DFT results

compound & system & functional & remark & result \\
\hline
low-cristobalite SiO$_2$(101) (single-silanol coverage: 4.9 nm⁻²) & band of the symmetric N-C stretch of CH3 bonded to N (mixed with the rock of CH3 bonded to N; 2 modes per cell) at the reacting site before the step O-Hf(C5H5)(NMe2)2* → O-HfH(C5H5)(NMe2)* + MeN=CH2 (earlier: HfCp(NMe2)3 binds at O-H and loses NMe2 as HNMe2), in-plane cell area of 1.6 nm² & GGA-PBEsol & - & mean length of the bonds involved in the stretch 1.457 Å \\
β-Si$_3$N$_4$(0001) with surface densities of 6.0 nm⁻² for NH$_2$ and 6.0 nm⁻² for NH & band of the antisymmetric N-H stretch of weakly hydrogen-bonded NH2 bonded to Si (one mode per cell) at the reacting site before the step N-H* + SiH2I2 → N-SiH2I* + HI, in-plane cell area of 1.5 nm² & GGA-PBEsol & - & mean length of the bonds involved in the stretch 1.023 Å \\
bare Cu(111) surface & band of the symmetric Hf-Cl stretch of Cl bonded to Hf (one mode per cell) at the reacting site after the step HfCl4 → HfCl3* + Cl*, in-plane cell area of 0.9 nm² & GGA-PBEsol & the product may have lower forms & mean length of the bonds involved in the stretch 2.320 Å \\
otherwise H-covered Ge(110) & band of the Ge-S stretch of SH bonded to Ge (one mode per cell) at the reacting site after the step H2S(g) → SH* + H* (at two bonded surface atoms (bare Ge and bare Ge)), 1.4 nm² cell & GGA-PBEsol & the product may have lower forms & mean length of the bonds involved in the stretch 2.253 Å \\
clean Si0.5Ge0.5(001)-2×1 & band of the antisymmetric Si-Cl stretch of Cl bonded to Si (one mode per cell) at the reacting site after the step SiH2Cl2(g) → SiHCl2* + H* (at the two atoms of one dimer (bare Si and bare Si)), 2.5 nm² cell & r2SCAN+rVV10 & the product may have lower forms & mean length of the bonds involved in the stretch 2.054 Å; bond-projected interatomic force constant in Cartesian coordinates 14.5 eV/Å² \\
Si(100)-(2×1):H,NH$_2$ (one of each per dimer, NH$_2$ at the same end of every dimer in a row) & band of the antisymmetric N-H stretch of NH2 bonded to Si (one mode per cell) at the reacting site after the step N-H* + SiMe3(NMe2) → N-SiMe3* + HNMe2, in-plane cell area of 1.2 nm² & GGA-PBEsol & the product may have lower forms & mean length of the bonds involved in the stretch 1.025 Å \\
hydroxylated monoclinic HfO2(-111), with 2.3 terminal OH and 2.3 bridging OH per nm² & band of the O-H stretch of hydrogen-bonded OH bonded to two Hf (2 modes per cell) at the reacting site before the step O-H* + HfCl4 → O-HfCl3* + HCl, 1.3 nm² cell & GGA-PBEsol & - & mean length of the bonds involved in the stretch 1.029 Å \\
hydroxylated (111) facet of bixbyite-structured In$_2$O$_3$ with 3.4 bridged OH groups/nm² & band of the O-H stretch of OH bonded to three In (3 modes per cell) at the reacting site before the step O-H* + HfCl4 → O-HfCl3* + HCl, in-plane cell area of 1.8 nm² & r2SCAN+rVV10 & - & mean length of the bonds involved in the stretch 0.964 Å; bond-projected interatomic force constant in Cartesian coordinates 49.5 eV/Å² \\
clean Si0.25Ge0.75(001)-2×1 & band of the symmetric Si-H stretch of SiH3 bonded to Si (one mode per cell) at the reacting site after the step SiH4(g) → SiH3* + H* (at the two atoms of one dimer (bare Si and bare Si)), in-plane cell area of 2.5 nm² & rev-vdW-DF2 & the product may have lower forms & mean length of the bonds involved in the stretch 1.500 Å \\
amorphous Si2N2O with 1.7 NH2, 3.4 OH and 3.4 NH per nm² & band of the O-H stretch of OH bonded to Si (the lower in wavenumber of 2 such; one mode per cell), 1.2 nm² cell & r2SCAN+rVV10 & one small patch, and a learned potential made the glass & mean length of the bonds involved in the stretch 0.965 Å; bond-projected interatomic force constant in Cartesian coordinates 48.2 eV/Å² \\
hydroxylated (0001) surface of α-Al$_2$O$_3$ at a bridging OH coverage of 15.3 nm⁻² & band of the O-H stretch of hydrogen-bonded OH bonded to two Al (the highest in wavenumber of 3 such; one mode per cell) at the reacting site after the step O-H* + MoF6 → O-MoF5* + HF, in-plane cell area of 1.4 nm² & rev-vdW-DF2 & the product may have lower forms & mean length of the bonds involved in the stretch 0.969 Å \\
AlN(10$\bar{1}$0) surface with each top-layer Al capped by one NH$_2$ and each top-layer N by one H & band of the Al-N stretch of NH2 bonded to Al (mixed with the motion of the slab's own bonds; 2 modes per cell) at the reacting site before the step N-H* + HfCl4 → N-HfCl3* + HCl, in-plane cell area of 0.9 nm² & GGA-PBEsol & - & mean length of the bonds involved in the stretch 1.843 Å \\
bare Ru(0001) surface & band of the symmetric Ru-O stretch of O bonded to C and three Ru (mixed with the skeletal bend at Ru bonded to O and 9 Ru; motion of the slab's own bonds; one mode per cell) at the reacting site before the step OMe* + H* → MeOH (earlier: MeOH dissociates at a bond to H), in-plane cell area of 1.0 nm² & rev-vdW-DF2 & - & mean length of the bonds involved in the stretch 2.147 Å \\